Simulation summary

Formula & Functional & Ta-F distance in the transition state (breaking bond) [Å] & F-Al distance in the transition state (forming bond) [Å] & Magnitude of the transition state's imaginary frequency (rigid slab) [cm-1] & Net Bader charge on the adsorbate in the transition state [e] & Zero-point correction to the forward barrier [eV] \\
\hline
the reaction TaF5* + AlH3* → AlH3F* + TaF4* on Al-terminated Al3Ta(110) & rev-vdW-DF2 & 2.99 & 2.51 & 115 & -2.97 & -0.04 \\